[transition-state theory on r²SCAN+rVV10] non-crystalline SiO2, one Ne atom, diffusion bottleneck of a single cell, in an Si7O7 ring, centered 2.26 Å from the closest atom of the guest-free glass, closest contact d(Ne–O) = 2.43 Å (remark: not checked against measurements; a learned potential made the glass; uncertain by an order of magnitude or more): base-10 logarithm of the gas permeability of that cell in mol/(m·s·Pa) at 25 °C in the dilute limit = -18.5, base-10 logarithm of the gas permeability of that cell in mol/(m·s·Pa) at 200 °C in the dilute limit = -16.8, base-10 logarithm of the gas permeability of that cell in mol/(m·s·Pa) at 400 °C in the dilute limit = -15.8, base-10 logarithm of the gas permeability of that cell in mol/(m·s·Pa) at 900 °C in the dilute limit = -14.9
[transition-state theory on PBE0-D3(BJ) on r²SCAN+rVV10 geometries] organosilicate glass (SiCOH) in porous form (methyl:Si = 2:3, cell formula Si27C18O45H54), one HCl molecule (remark: not checked against measurements; the glass is a bond-switching model; uncertain by an order of magnitude or more; a real film may be far more permeable; in some cells a lower path may be missing, or the top is approximate, as no saddle converged, or the gas only turns or shifts at the saddle): decadic logarithm of the gas permeability coefficient in mol/(m s Pa), low-concentration limit, 200 °C, median of 5 model cells = -11.1, decadic logarithm of the gas permeability coefficient in mol/(m s Pa), low-concentration limit, 400 °C, median of 5 model cells = -11.7